DFT results

Crystal & Case & Functional & Remark & Relaxation energy (charge 0, from the geometry of charge -1) [eV] & Huang Rhys factor (charge 0, from the geometry of charge -1) & Effective phonon energy (charge 0, along the 0/-1 configuration coordinate) [meV] & Relaxation energy (charge -1, from the geometry of charge 0) [eV] & Huang Rhys factor (charge -1, from the geometry of charge 0) & Effective phonon energy (charge -1, along the 0/-1 configuration coordinate) [meV] \\
\hline
zincblende GaAs & nearest-neighbor Va$_{\mathrm{As}}$–Ga$_{\mathrm{As}}$ pair, spin magnetic moments of 1 and 0 μB in charge states 0 and -1, respectively, metastable in charge state -1 & DD-r2SCAN & such values missed their lab check & 0.19 & 14 & 13 & 0.21 & 15 & 13 \\